wurtzite aluminium nitride (P6<sub>3</sub>mc, no. 186), Si atom occupying an Al lattice site, charge 0, spin 1/2, about Cs symmetry, nucleus: Al with 4 N at 1.88 to 1.95 Å, 2.85 Å from the atom with the most spin, mean of 2 alike by r²SCAN on HSE06 geometries (remark: this charge is never the stable one) => aluminum-27 nuclear quadrupole coupling eQV_zz/h -2.65 MHz, integrated spin magnetization in the atom's Voronoi volume 0.107 electrons
corundum (aluminum(III) oxide), Ga atom occupying an Al lattice site, charge +1, spin 1/2, about C1 symmetry, nucleus: Al with 6 O at 1.85 to 1.97 Å, 3.33 Å from the atom with the most spin by hybrid DFT (HSE06) (remark: the sign means little, as η is near 1) => aluminum-27 nuclear quadrupole coupling eQV_zz/h 2.16 MHz, electric field gradient asymmetry parameter 0.94